{"compound": "HfZr3N4", "space_group": "P-3m1", "system": "P-3m1 order with 25% unlike pairs", "method": "PW91", "remark": "doubtful: it includes the strain energy of another functional's geometry", "energy difference ΔE with respect to the P-6m2 ordered configuration [meV atom⁻¹]": 0.083}
{"compound": "Cd1 Se4 Y2", "space_group": "No. 156", "system": "P3m1 ordering, 75% unlike pairs", "method": "DFT (PBEsol)", "energy difference ΔE with respect to the P-6m2 ordered configuration [meV atom⁻¹]": 39.64}